Simulation summary

crystal	space group	case	functional	remark	result	experimental value
SrCaO2	R-3m	-	evGW@r2SCAN	-	theoretical lowest direct band-gap energy E_dir 6.653 eV	-
LiZn2AlO4	I-42m	-	DFT-HSE06	-	theoretical lowest direct band-gap energy E_dir 4.349 eV	-
ZrTi2Ni3Si3	P3m1	biaxial ε∥ = +1.5%, (0001) plane	LC-ωPBE	-	theoretical lowest direct band-gap energy E_dir 5.618 eV	-
trirutile zinc tantalate	-	ε_[001] = -3%, uniaxial	DFT-PBEsol	-	theoretical lowest direct band-gap energy E_dir 3.001 eV	unstrained ZnTa2O6 (Pbcn): band gap = 4.36 eV
B3 magnesium telluride	-	-	optB88-vdW+SOC	-	theoretical lowest direct band-gap energy E_dir 2.142 eV	band gap = 3.4 eV (zincblende, direct, low temperature)
Rb2HgSiSe4	I-42m	-	DFT-r2SCAN	-	theoretical lowest direct band-gap energy E_dir 2.326 eV	-
CsKCd2SPo2	Cm	biaxial ε∥ = +3.6%, (001) plane	rev-vdW-DF2	-	theoretical lowest direct band-gap energy E_dir 0.781 eV	-
mercuric fluorosilicate	R-3	cell parameters taken from HgGeF6	PBEsol+D3	-	theoretical lowest direct band-gap energy E_dir 3.396 eV	-
Mg2Cd4TeSSe4	C2/m	biaxial ε∥ = -0.75%, (001) plane	LC-ωPBE	doubtful	theoretical lowest direct band-gap energy E_dir 4.825 eV	-
cubic zinc monoselenide	-	ε_[110] = +1.5%, uniaxial	DFT-PBEsol	-	theoretical lowest direct band-gap energy E_dir 1.175 eV	unstrained ZnSe (cubic, F-43m): band gap = 2.67 eV (300 K)
Zn2SSe	R3m	-	DFT-r2SCAN	-	theoretical lowest direct band-gap energy E_dir 2.034 eV	-
Li2Ga2SSe3	C2	-	DFT-HSE06	-	theoretical lowest direct band-gap energy E_dir 3.403 eV; orientationally averaged effective hole mass (harmonic average) 0.509 m₀	-
BeZn5S4Te2	Cm	-	DFT-r2SCAN	-	theoretical lowest direct band-gap energy E_dir 1.498 eV	-
TiSiC2	Cm	-	DFT-r2SCAN	-	theoretical lowest direct band-gap energy E_dir 1.457 eV	-
ordered chalcopyrite zinc tin diphosphide	-	-	CAM-B3LYP+SOC	-	theoretical lowest direct band-gap energy E_dir 4.054 eV	band gap = 1.66 eV (298 K, direct)
KIrS2	P-3m1	-	GW (G0W0@HSE06)	-	theoretical lowest direct band-gap energy E_dir 2.697 eV	-
KRhSe2	R3m	+3% biaxial strain in the (0001) plane, other dimensions held	DFT-PBEsol	-	theoretical lowest direct band-gap energy E_dir 0.825 eV	-
zinc(II) sulfide	P6_3mc	at a pressure of 10 GPa	sX-LDA	-	theoretical lowest direct band-gap energy E_dir 3.630 eV	ZnS (sphalerite, F-43m) at ambient pressure: band gap = 3.6 eV
RbKSe6At2	R3	-	DFT-PBEsol	-	theoretical lowest direct band-gap energy E_dir 1.218 eV	-
NaCaLaBr6	P3	-	DFT-PBEsol	-	theoretical lowest direct band-gap energy E_dir 3.284 eV	-
tetragonal platinous sulfide	-	ε_[100] = -1.5%, uniaxial	DFT-HSE06	-	theoretical lowest direct band-gap energy E_dir 1.744 eV; total energy per atom referenced to zero strain 2.242 meV per atom; tension-positive uniaxial stress -2.562 GPa	unstrained PtS (tetragonal, B17, P42/mmc): optical gap = 0.8 eV (polycrystal)
SrSn2Te3	P-3m1	-	DFT-HSE06	-	theoretical lowest direct band-gap energy E_dir 1.056 eV; orientationally averaged effective hole mass (harmonic average) 0.188 m₀; Voigt–Reuss–Hill shear modulus 25.13 GPa; E_Hill 62.43 GPa; C11 71.14 GPa; C12 17.97 GPa	-
ZrPtS3Te	P3m1	-	HSE06+D3(BJ)	-	theoretical lowest direct band-gap energy E_dir 0.888 eV	-
BaHfBi2O8	C2/m	-	DFT-HSE06	-	theoretical lowest direct band-gap energy E_dir 1.995 eV	-